With PBE, we obtain for InGaAlP3 [P3m1, No. 156] (remark: doubtful: it includes the strain energy of another functional's geometry) an energy of formation of -0.41 eV per atom.
With PBEsol, we obtain for the AuCuSn2 (10-10) surface [P-3m1, No. 164] (11.0-Å-thick slab) a surface energy of 0.83 J/m².
With PBE, we obtain for the clinopyroxene magnesium metagermanate (001) surface [C2/c, No. 15] (5.1-Å-thick slab) an ionization potential of 6.19 eV.
With MACE-MPA-0 (machine-learned potential), we obtain for Ir2PdNiSi3Ge [Pm] a bulk modulus of 173 GPa.
With PBE, we obtain for the (11-20) surface of Ga2AlP2As [P3m1] (5.9 Å film) an electron affinity of 4.91 eV.
With EAM (force field), we obtain for L12 FeCu3 (remark: not the ground state) a bulk modulus of 130 GPa.
With PBE+D3(BJ), we obtain for a neutral Sn antisite on the S site in tin(IV) sulfide [Fd-3m, No. 227] (S-rich case, periodic cell with 24 atoms) (remark: doubtful: it includes the strain energy of another functional's geometry) a defect formation energy of 2.42 eV.
Calculations on CdZnSn2O6 [R3, No. 146] with PBE yield a lattice constant a of 5.478 Å and a lattice constant c of 14.70 Å.